Computed values

La3MoO6 in R-3, #148
functional: HSE06
remark: not the ground state
m_e*: 1.72 mₑ

Ca3Sr3As4P2 in P-62m, #189
functional: GGA-PBEsol
remark: doubtful
near-Fermi-level density of states (DOS, window half-width ≈ 0.4 eV): 0.101 states/eV per atom

pyrite-type GeN2, at 10 GPa
functional: GGA-PBEsol
remark: without LO-TO splitting
maximum zone-center phonon frequency (no LO-TO splitting): 1030 cm^-1

Ba2MgS2Br2 in I4/mmm, #139
functional: r²SCAN
atomic volume: 29 A^3/atom

Na3MnH6 in R-3, #148, -2.4% biaxial strain in the (11-20) plane
functional: GGA-PBEsol
remark: without LO-TO splitting
maximum zone-center phonon frequency (no LO-TO splitting): 1831 cm^-1

LaPdMnGe2 in I-4m2, -1% biaxial strain in the (110) plane
functional: AM05+SOC
calculated energy gap: 0.0 eV

Rb2SeBr4 in I4/mmm, #139
functional: LDA
remark: without LO-TO splitting
maximum zone-center phonon frequency (no LO-TO splitting): 189 cm^-1

Co2AlGe2 in P-3m1, +1% biaxial strain in the (0001) plane
functional: HSE06
remark: without LO-TO splitting
maximum zone-center phonon frequency (no LO-TO splitting): 344 cm^-1

ZrGa2 in P6/mmm, #191, +4.5% shear strain between [0001] and [11-20]
functional: GGA-PBEsol
remark: doubtful
mean carrier speed at the Fermi energy: 4.702 10⁵ m/s

PbZn3Se4 in R3m
functional: HISS+SOC
calculated energy gap: 1.3 eV

Sr2P2O7 in C2/m, #12, +2.25% shear strain between [001] and [010]
functional: r²SCAN
mean distance to the closest neighbouring atom: 1.699 angstrom
smallest first-neighbour distance of phosphorus: 1.517 angstrom
maximum distance from P to its first-shell neighbors: 1.607 angstrom

Ti7TaC4 in R3m, #160
functional: HSE06
heat of formation: -0.8 eV/atom

ordered Sn0.5Ge2.5C in R3m, #160
functional: PET-MAD-S 1.6 (machine-learned potential)
atomic volume: 19 A^3/atom

ordered WS1.5Te0.5 in Pm, #6
functional: r2SCAN+D3(BJ)
wavenumber of the lowest-lying optical phonon at the Brillouin zone centre (negative if imaginary): 111.7 cm^-1

Y2ZnGeN4 in I-4, #82, on the lattice of Sc2ZnGeN4
functional: LDA
calculated energy gap: 2.3 eV

BaSrNb2O6 in Fm-3m, at 10 GPa
functional: HSE06
wavenumber of the lowest-lying optical phonon at the Brillouin zone centre (negative if imaginary): 88.77 cm^-1

Sr2OsGa in R3m, #160
functional: HSE06
near-Fermi-level density of states (DOS, window half-width ≈ 0.2 eV): 0.605 states/eV per atom

MgSc3O in Pmmm, #47
functional: rMS-RPBEl
near-Fermi-level density of states (DOS, window half-width ≈ 0.2 eV): 0.677 states/eV per atom

BiAsSe in C2/m, #12, at 0.5 GPa
functional: r2SCAN+D3(BJ)
remark: without LO-TO splitting
maximum zone-center phonon frequency (no LO-TO splitting): 223 cm^-1

NbOClBr2 in C2, #5
functional: HSE06+D3(BJ)
calculated energy gap: 3.2 eV

InAlN2 in P3m1, +1.6% uniaxial strain along [1-100]
functional: r²SCAN
wavenumber of the lowest-lying optical phonon at the Brillouin zone centre (negative if imaginary): 151.3 cm^-1
direction-averaged lattice contribution to the thermal conductivity at room temperature: 84.10 W/m-K
lattice contribution to the thermal conductivity normal to the c axis at room temperature: 91.81 W/m-K
lattice thermal conductivity in the c direction at room temperature: 68.68 W/m-K
mean κ_lat of the monoisotopic crystal at room temperature: 84.93 W/m-K

Mg3Rh2CuIn3 in P-62m, #189
functional: GGA-PBEsol
compression modulus: 98 GPa

Heusler Co2MnGa, +1% biaxial strain in the (111) plane
functional: r²SCAN
magnetization M: 1.1 μB/atom
experimental value: unstrained Co2MnGa (L21, Fm-3m): saturation moment per atom 1.01 μB (spontaneous magnetisation at 4.2 or 5 K)

GeSi2N4 in Fd-3m, #227
functional: GGA-PBEsol
atomic volume: 9 A^3/atom

CsLiGeF6 in P312, #149
functional: AK13
remark: doubtful
harmonic mean of the directional hole effective masses: 5.403 mₑ

ordered Zr0.75Ti0.25Si in Cm, #8
functional: GGA-PBEsol
remark: doubtful: it relaxed to a cell whose proportions differ from the given one's by over 8%
near-Fermi-level density of states (DOS, window half-width ≈ 0.4 eV): 0.378 states/eV per atom
modulus of rigidity (Hill average): 96.60 GPa
aggregate Young's modulus Y (VRH): 238.9 GPa
max. Γ phonon freq. (computed cell): 436.1 cm^-1
formation energy referenced to the Cmcm phases of ZrSi and TiSi: 29.74 meV atom⁻¹
VRH Poisson's ratio: 0.237

ScIn2AlN4 in R-3m, #166
functional: GGA-PBEsol
static dielectric constant: 38

Sn2O3 in P21/c, #14
functional: r²SCAN
remark: without LO-TO splitting
maximum zone-center phonon frequency (no LO-TO splitting): 648 cm^-1

Al2AsSb in P-4m2, -1% uniaxial strain along [110]
functional: MS2
atomic volume: 26 A^3/atom

AlBP2 in P3m1, #156
functional: r²SCAN
atomic volume: 16 A^3/atom

Rb2CsNbO4 in I-42m, #121
functional: HSE06
calculated minimum direct band gap: 4.838 eV
modulus of rigidity (Hill average): 7.81 GPa
aggregate Young's modulus Y (VRH): 21.38 GPa
elastic stiffness c11: 45.05 GPa
elastic stiffness c12: 20.63 GPa
elastic stiffness c13: 25.32 GPa

CaNiCuSi in P63mc, #186
functional: MGGAC
near-Fermi-level density of states (DOS, window half-width ≈ 0.2 eV): 0.380 states/eV per atom